bond scission in H2O* yielding OH* + H* on Si-terminated HfSi(210) (axes chosen so that b < c < a) / rev-vdW-DF2 (remark: not checked against measurements) / ΔE_rxn (species adsorbed separately): -0.54 eV
Si(100)-(2×1), with one Cl on each dimer atom, etch step Cl(g) → Cl (on its neighbour Si), with the surface's Si-Si parted (the first reaction of Cl• near the Si-Si dimer bond of (*O)(*Si)(*SiCl)SiCl; O inserted in one of its back bonds), 1.18 nm² cell / r2SCAN+rVV10 (remark: not checked against measurements; without the halogen atom's spin-orbit coupling) / ΔE_rxn (separated reactants → product): -1.51 eV
non-crystalline SiC hydrogenated to 42 at.% H (cell formula Si40C44H60), reaction Si-H + HBr → Si-Br + H2 of one molecule with one Si-H bond, scissile bond 1.5 Å, one site picked for a low-lying TS, Si reaction center bound to 1 H and 3 C, departing H bound to 1 Si / PBE0-D3(BJ) on r2SCAN+rVV10 geometries (remark: the same calculation in r2SCAN+rVV10 missed its lab check on reaction energies; the glass is a bond-switching model) / final-state energy relative to the free reactant molecule and pristine glass (by-product in the gas phase, negative if exoergic): -0.71 eV
a-WO3, reaction W-O + HCl → W-Cl + H-O of one molecule with one W-O bond, one representative site, d(W–O) = 1.93 Å, ∠W–O–W = 109°, attacked W bound to 6 O, leaving O to 2 W / r2SCAN on r2SCAN+rVV10 geometries (remark: the same calculation in r2SCAN+rVV10 missed its lab check on reaction energies; a learned potential made the glass; its cells are open ones, with large voids; the search is unsure in glasses with a metal; the attacked bond doesn't fully break) / ΔE_r with respect to the isolated gas molecule and the empty glass host (exothermic if < 0): 0.31 eV
amorphous CaMgSi2O6, reaction Si-O + HF → Si-F + H-O of one molecule with one Si-O bond, at one 1.6 Å bond picked as typical, with the attacked Si bonded to 4 O, and the leaving O to 1 Si, 1 Mg and 1 Ca at angles of 118° and 144° to the bond / PBE0-D3(BJ) on r2SCAN+rVV10 geometries (remark: the same calculation in r2SCAN+rVV10 missed its lab check on reaction energies; a learned potential made the glass; other bonds change too; the search is unsure in glasses with a metal; the molecule splits at another bond first) / ΔE_r with respect to the isolated gas molecule and the empty glass host (exothermic if < 0): -0.14 eV
conversion of the ring species cyclo[C(CHCH3)CHCHCHCH]* to cyclo[C(CHCH2)CHCHCHCH]* with release of H* onto Rh(100) / rev-vdW-DF2 (remark: not checked against measurements) / ΔE_rxn (species adsorbed separately): -0.33 eV
step SiIOCH(CH3)2* → CH3CH(CH3)O* + SiI* on the (131) surface of C54-TiSi2 (a < b < c) with Si/Ti termination / r2SCAN+rVV10//rev-vdW-DF2 (remark: not checked against measurements) / ΔE_rxn (species adsorbed separately): -0.18 eV
Si3H8* → SiH3SiH2SiH2* + H* on the Sc/Si-terminated ScSi(010) surface (lattice constants c < a < b) / RPBE//rev-vdW-DF2 (remark: not checked against measurements; an adsorbate has partly split) / ΔE_rxn (species adsorbed separately): -0.34 eV
the reaction CH3* + O* → CH2* + OH* on Ir(100) / optB88-vdW//rev-vdW-DF2 (remark: not checked against measurements) / ΔE_rxn (species adsorbed separately): -0.43 eV
bond scission in SiI2OCH3* to give CH3O* and SiI2* on ZrSi2(021) with Si termination (axis convention c < a < b) / optB88-vdW//rev-vdW-DF2 (remark: not checked against measurements) / ΔE_rxn (species adsorbed separately): -0.25 eV
reaction of adsorbed Ni(tmeda)Cl2 with adsorbed Al to give adsorbed Ni(tmeda)Cl and adsorbed AlCl on Ni(111), tmeda: tetramethylethylenediamine / r2SCAN+rVV10//rev-vdW-DF2 (remark: this method puts whole depositions too far uphill) / ΔE_rxn (species adsorbed separately): -1.54 eV
the reaction Hf(NH3)CpCl* → HfCpCl* + NH3* on Hf/N-terminated HfN(100) / rev-vdW-DF2 (remark: this method puts whole depositions too far uphill) / ΔE_rxn (species adsorbed separately): -0.64 eV
CH3CC* → CH2CC* + H* on Co/Si-terminated CoSi2(110) / r2SCAN+rVV10//rev-vdW-DF2 (remark: not checked against measurements) / ΔE_rxn (species adsorbed separately): 0.24 eV
H-covered (0001) surface of 4H-SiC, reaction SiH2(g) + H* → SiH3* (insertion in a surface bond) at a surface Si atom, surface supercell of 0.98 nm² / ωB97M-V//r2SCAN+rVV10 (remark: not checked against measurements; a structure isn't fully relaxed) / reaction energy ΔE, separated reactants → product, at the most favorable site found: -2.40 eV
reaction H2O* → OH* + H* on Mo(110) with 1.1 toluene per nm² preadsorbed, A = 1.75 nm² / rev-vdW-DF2 (remark: not checked against measurements) / ΔE_rxn (species adsorbed separately): -1.44 eV
splitting of surface-bound C2H6 into 2 surface-bound CH3 fragments on aluminum-terminated NiAl(100) / rev-vdW-DF2 (remark: not checked against measurements) / ΔE_rxn (species adsorbed separately): -1.03 eV
SiF2I2* → SiF2I* + I* on the Mo/Si-terminated (110) surface of tetragonal MoSi2 / optB88-vdW//rev-vdW-DF2 (remark: not checked against measurements) / ΔE_rxn (species adsorbed separately): -0.97 eV
Al(CH3)3F* → Al(CH3)3* + F* on Pt(111) / RPBE//rev-vdW-DF2 (remark: this method puts whole depositions too far uphill; a bond is so stretched that an adsorbate may be little more than its pieces) / ΔE_rxn (species adsorbed separately): 1.44 eV
SiH4* + Br* → SiH3* + HBr* on Si-terminated TaSi2(10-12) with a Br precoverage of 7.9 per nm², A = 1.53 nm² / optB88-vdW//rev-vdW-DF2 (remark: not checked against measurements; the surface itself rearranges; it may split as it lands; the layer rearranges into a higher form than its reference, and a lower one may exist; an adsorbed state may be short-lived; the layer has a lower arrangement that the search missed; may include a further rebuilding of the surface) / ΔE_rxn (species adsorbed separately): 0.67 eV
hydroxylated m-HfO2(-111) with 2.3 terminal and 2.3 bridging OH groups per nm², reaction O-H* + O-Zr(NMe2)3* → (O)2Zr(NMe2)2* + HNMe2 (later ligand exchange; following O-H* + Zr(NMe2)4 → O-Zr(NMe2)3* + HNMe2; the grafted Zr is bonded to two O of the surface), surface supercell of 1.31 nm² / rev-vdW-DF2//r2SCAN+rVV10 (remark: not checked against measurements) / reaction energy to separated products at the most favourable site found: 0.89 eV
reaction CH3CH2I* → C2H5* + I* on Ru(0001) precovered with 1.3 hfac per nm², 1.59 nm² cell, hfac: hexafluoroacetylacetonate / r2SCAN+rVV10//rev-vdW-DF2 (remark: not checked against measurements) / ΔE_rxn (species adsorbed separately): -1.73 eV
β-Si3N4(0001) surface with 6.0 NH2 groups and 6.0 NH groups per nm², etch step (*N)2(*NH)TiF + HCl(g) → (*N)2TiClF···*NH2 (HCl adding across the Ti-N back bond (to *NH); Ti in place of the reacting Si atom), in-plane cell area of 1.50 nm² / HSE06-D3(BJ)//r2SCAN+rVV10 (remark: not checked against measurements) / ΔE (separated reactants → product): -0.90 eV
reaction Al(CH3CH(CH2)CH3)(MeCp)* → Al(CH3CH(CH2)CH3)* + (MeCp)* on Al-terminated D023-ZrAl3(110) / optB88-vdW//rev-vdW-DF2 (remark: this method puts whole depositions too far uphill) / ΔE_rxn (species adsorbed separately): -0.23 eV
the reaction CH3CC* → CH2CC* + H* on Al-terminated Ni2Al3(10-11) / RPBE//rev-vdW-DF2 (remark: not checked against measurements) / ΔE_rxn (species adsorbed separately): 0.10 eV